Computed values

[DFT-r2SCAN] Mg2InN (space group R-3m): ε_2 at 0.5 eV excluding the intraband (Drude) term = 49, ε_2 at 0.75 eV excluding the intraband (Drude) term = 58, ε_2 at 1 eV excluding the intraband (Drude) term = 39, ε_2 at 1.25 eV excluding the intraband (Drude) term = 13, ε_2 at 1.5 eV excluding the intraband (Drude) term = 7.6, ε_2 at 2 eV excluding the intraband (Drude) term = 3.4
[DFT-r2SCAN] Y2Zn3Ge (space group Pmm2): ε_2 at 3 eV excluding the intraband (Drude) term = 8.2, ε_2 at 5 eV excluding the intraband (Drude) term = 10
[DFT-r2SCAN] Mg5Sb4 (space group Cmce): ε_2 at 0.5 eV excluding the intraband (Drude) term = 17, ε_2 at 0.75 eV excluding the intraband (Drude) term = 13, ε_2 at 1 eV excluding the intraband (Drude) term = 11, ε_2 at 1.25 eV excluding the intraband (Drude) term = 10, ε_2 at 1.5 eV excluding the intraband (Drude) term = 13, ε_2 at 2 eV excluding the intraband (Drude) term = 18
[DFT-r2SCAN] Zr4FeCo3 (space group I4/mmm): ε_2 at 3 eV excluding the intraband (Drude) term = 17, ε_2 at 5 eV excluding the intraband (Drude) term = 12
[DFT-r2SCAN] La2Pt4ZnGa3 (space group P-4m2): ε_2 at 3 eV excluding the intraband (Drude) term = 11, ε_2 at 5 eV excluding the intraband (Drude) term = 7.8
[DFT-r2SCAN] Cs2Rb4Au2O (space group I4/mmm): ε_2 at 3 eV excluding the intraband (Drude) term = 0.89, ε_2 at 5 eV excluding the intraband (Drude) term = 2.9
[DFT-r2SCAN] Y2Pd6B (space group R-3m): ε_2 at 3 eV excluding the intraband (Drude) term = 17, ε_2 at 5 eV excluding the intraband (Drude) term = 8.7
[DFT-r2SCAN] PdAu6Zn5 (space group Cmmm): ε_2 at 3 eV excluding the intraband (Drude) term = 8.8, ε_2 at 5 eV excluding the intraband (Drude) term = 4.9
[DFT-r2SCAN] ScVSi (space group P4/nmm): ε_2 at 3 eV excluding the intraband (Drude) term = 12, ε_2 at 5 eV excluding the intraband (Drude) term = 4.9
[DFT-r2SCAN] Rh2MnIn (space group P4/mmm): ε_2 at 0.5 eV excluding the intraband (Drude) term = 36, ε_2 at 0.75 eV excluding the intraband (Drude) term = 25, ε_2 at 1 eV excluding the intraband (Drude) term = 21, ε_2 at 1.25 eV excluding the intraband (Drude) term = 23, ε_2 at 1.5 eV excluding the intraband (Drude) term = 22, ε_2 at 2 eV excluding the intraband (Drude) term = 17
[DFT-r2SCAN] Sc6Ir5Cu (space group Cmmm): ε_2 at 3 eV excluding the intraband (Drude) term = 7.0, ε_2 at 5 eV excluding the intraband (Drude) term = 17
[DFT-r2SCAN] Zr2ZnAl3 (space group P63/mmc): ε_2 at 0.5 eV excluding the intraband (Drude) term = 49, ε_2 at 0.75 eV excluding the intraband (Drude) term = 41, ε_2 at 1 eV excluding the intraband (Drude) term = 30, ε_2 at 1.25 eV excluding the intraband (Drude) term = 29, ε_2 at 1.5 eV excluding the intraband (Drude) term = 28, ε_2 at 2 eV excluding the intraband (Drude) term = 23